We ran HISS on Y on Si's site in diamond cubic Si (space group Fd-3m) (net spin 1 μB at charge 0 and 0 μB at charge -1) (remark: such values missed their lab check) and found that its relaxation energy (charge 0, from the geometry of charge -1) is 0.13 eV, its Huang Rhys factor (charge 0, from the geometry of charge -1) is 11, its effective phonon energy (charge 0, along the 0/-1 configuration coordinate) is 12 meV, its relaxation energy (charge -1, from the geometry of charge 0) is 0.11 eV, its Huang Rhys factor (charge -1, from the geometry of charge 0) is 7.2 and its effective phonon energy (charge -1, along the 0/-1 configuration coordinate) is 16 meV. We ran r²SCAN on an O atom (bonded to 1 In, 1 Ga and 2 Zn; 2.47 Å from the defect) at an O vacancy (charge 0; the missing O was bonded to 1 In, 1 Ga and 1 Zn; nearest metals Ga at 1.5 Å, In at 1.7 Å, Zn at 2.0 Å, Ga at 3.1 Å and Zn at 3.5 Å) in non-crystalline In–Ga–Zn oxide with [In]:[Ga]:[Zn] = 2:1:1 (remark: such values missed their lab check; a learned potential made the glass) and found that its quadrupole coupling C_Q of ¹⁷O is -3.30 MHz and its field-gradient asymmetry η is 0.40. When the gas-phase reaction GaH3 + HF → GaH2F + H2 is calculated with ωB97M(2)//PBE0-D3(BJ) (remark: not checked against measurements; the barrier from the reactants' complex may be much higher), the activation enthalpy at 298 K (one step, from separated reactants) is 18.7 kJ/mol. When the extrinsic stacking fault on (1 1 1) with displacement vector 1/6[1 1 -2] on each of two planes in fcc Rh is calculated with PBEsol (remark: not checked against measurements), the stacking fault energy is 0.214 J/m². When cyclo[C(CH2CH3)(O)CCHCHCH] adsorbed on Ru(10-15) is calculated with optB88-vdW//rev-vdW-DF2 (remark: the same calculation in rev-vdW-DF2 missed its lab check), the formation energy (against CH4(g), H2O(g) and H2(g)) is 5.51 eV. When *MoH(CO)3 → *Mo(CO)3 + *H over Mo(110) is calculated with harmonic transition-state theory on optB88-vdW//rev-vdW-DF2 (remark: the same calculation in rev-vdW-DF2 missed its lab check on barriers), the log10 of the forward rate constant in s⁻¹ (200 °C) is 10.3, the log10 of the forward rate constant in s⁻¹ (300 °C) is 10.8, the log10 of the forward rate constant in s⁻¹ (400 °C) is 11.2 and the log10 of the backward rate constant in s⁻¹ (300 °C, per site at unit coverages) is 6.6. We ran a collision-limit estimate on ωB97M-V//PBE0-D3(BJ) on the gas-phase reaction TeMe(iBu) → TeMe + iBu (remark: not checked against measurements; spin-orbit coupling is treated only roughly) and found that its log10 of an upper bound on the high-pressure rate constant in s⁻¹ (200 °C) is -4.3, its log10 of an upper bound on the high-pressure rate constant in s⁻¹ (300 °C) is -0.2 and its log10 of an upper bound on the high-pressure rate constant in s⁻¹ (400 °C) is 2.7. We ran PBEsol on polar orthorhombic (Pca21) ZrO$_2$ with Sr on 3.12% of the cation sites and compensating vacancies on 1.56% of the O sites ((001) film, -2% biaxial strain, one Zr$_{31}$SrO$_{63}$ SQS) (remark: not checked against measurements) and found that its lattice constant a is 5.161 Å, its lattice constant b is 4.954 Å and its lattice constant c is 5.166 Å.